First-principles data

Calculations on Ni3Ru2Al6 (P-3m1) with r2SCAN yield a mean atomic volume of 13.1 Å3/atom. Calculations on tetragonal GaHfTe (P4/nmm) with r2SCAN yield a shear modulus μ of 58 GPa and an elastic modulus (E) of 144 GPa. Calculations on triclinic GeMo₃₁O₄₇N (P1) with r2SCAN+U yield a net spin moment of 0.01 μB/atom. Calculations on rhombohedral Ac₂MgGeO₆ (R-3) with HSE06 yield a calculated minimum direct energy gap of 5.93 eV, a calculated Eg (with SOC) of 5.79 eV, a mass per unit volume of 8.82 g/cm³ and an energy above the lowest-energy combination of other phases of -1 meV/atom. With r2SCAN+rVV10, we obtain for cubic IrBe₂Al (Fm-3m) a mass per unit volume of 9.03 g/cm³, an energy above the lowest-energy combination of other phases of 311 meV/atom, a cohesive energy of the solid of 5.19 eV/atom and a total DOS at the Fermi energy of 0.33 per eV per atom. Calculations on Sc6Nb2C7H (Fm-3m) with r2SCAN yield a ΔHf of -0.72 eV/atom. Calculations on CsSc8Te10 (Pmm2) with r2SCAN yield a net spin moment of 0.00 μB/atom. With r2SCAN, we obtain for monoclinic La₁₅MoO₁₆Se₃S₈Cl (Pm) a bulk modulus K of 76 GPa. Calculations on Sc2Fe2RuAl (Cmcm) with r2SCAN yield a maximum local moment m_max of 2.56 μB, a magnetization of 0.00 T, an abs((N_↑ − N_↓)/(N_↑ + N_↓)) at EF of 0.00 % and an energy advantage of parallel spin alignment over the best alternative arrangement of -13 meV per magnetic atom. Calculations on a tetragonal TlCu₂O₄(101) slab (I4₁/a) with r2SCAN+U+rVV10 (remark: may be polar) yield a surface energy γ of 1.48 J m⁻². With r2SCAN+rVV10, we obtain for Ag2ScIn2TaS8 (P2221) a mass per unit volume of 5.04 g/cm³, an energy above the lowest-energy combination of other phases of 15 meV/atom and a cohesive energy of the solid of 4.44 eV/atom. Calculations on Bi3CuW3TeO16 (P1) with r2SCAN yield a net spin moment of 0.00 μB/atom.